C2NY6 [C2/m], +1.5% equibiaxial strain in (010) by DFT (PBEsol) → electronic density of states near the Fermi level (within about 0.2 eV) 0.914 states/eV per atom, strain energy 4.266 meV/atom, mean in-plane stress σ_∥ (positive = tensile) 2.077 GPa
BaHfPb2O6 [P4mm] by hybrid DFT (HSE06) → calculated bandgap energy 1.44 eV
S4Sc4Si [Cc] by DFT (r2SCAN) → mean first-shell distance at the Sc site 2.828 Å
Cd2InRh3 [P4/mmm] by hybrid DFT (HSE06) (remark: without LO-TO splitting) → highest optical phonon frequency at Γ 193 1/cm
Fe5Co4Pt [P4/mmm], +1.2% uniaxial strain along [001] by DFT-LDA → net spin moment 2.06 μB per atom
ordered Hf0.75Zr0.25Ru [Fmmm] by DFT (r2SCAN) → atomic volume 17.0 Å³/atom
Sc2Bi2Sb2Te9 [Cm], at 1 GPa by r²SCAN+D3(BJ) → calculated smallest direct gap 0.808 eV
N2NbTa3Zr2 [P4mm], +0.8% equibiaxial strain in (001) by DFT (r2SCAN) → electronic density of states near the Fermi level (within about 0.2 eV) 0.610 states/eV per atom, strain energy 1.732 meV/atom, mean in-plane stress σ_∥ (positive = tensile) 2.323 GPa
BaCoO6PbU [I-4m2] by TM → largest atomic spin magnetic moment 1.031 μB
ZnTe [P6422] by TPSSh → calculated smallest direct gap 1.107 eV [experimental value: ZnTe (cubic, F-43m): band gap 2.26 eV (300 K)]
Au4ZnCdO8 [F-43m] by DFT (PBEsol) (remark: doubtful: the cells may be in different spin or electronic states, so their differences needn't come from the stated change) → calculated bandgap energy 0.00 eV
SrBi2O4 [C2/m] by r²SCAN+D3(BJ) → calculated smallest direct gap 3.146 eV
Al3PtTi2 [P63/mmc] by GAM → E_f -0.60 eV per atom
hexagonal InN, +0.75% equibiaxial strain in (0001) by DFT (r2SCAN) → lowest zone-center optical phonon frequency (negative if imaginary) 88.49 1/cm
Ag2Pd5Sb [I4/mmm] by PET-MAD-S 1.6 (machine-learned potential) → atomic volume 16.1 Å³/atom
SrIn4Ge3 [P4/mmm] by MS-PBEl → E_f -0.12 eV per atom
Ni6ZnPb [P-6m2] by DFT (r2SCAN) → lattice parameter a 5.229 Å, cell parameter along the c axis 4.154 Å, theoretical density 10.55 g/cm^3, mean nearest-neighbour (NN) spacing 2.503 Å
Co3Cu2Ni [P4mm] by PET-OMat-S (machine-learned potential) → lowest zone-center optical phonon frequency (negative if imaginary) 98.94 1/cm
Os4Rh5 [I4/mmm], in the Os4Pt5 lattice by hybrid DFT (HSE06) → electronic density of states near the Fermi level (within about 0.2 eV) 0.642 states/eV per atom
EuCoZn3 [Pm-3m] by SevenNet-l3i5 (machine-learned potential) → E_f -0.10 eV per atom
Bi2CaSn2 [R-3m], -2% equibiaxial strain in (10-10) by hybrid DFT (HSE06) → calculated bandgap energy 0.00 eV
CoNiCu4Al4 [Cm] by MS1 (remark: doubtful: it includes the strain energy of another functional's geometry) → E_f -0.23 eV per atom
ordered Al0.625Ga0.375N [C222] by hybrid DFT (HSE06) → calculated smallest direct gap 3.770 eV
InMoSe3W2 [P21/m] by DFT (PBEsol) → atomic volume 21.6 Å³/atom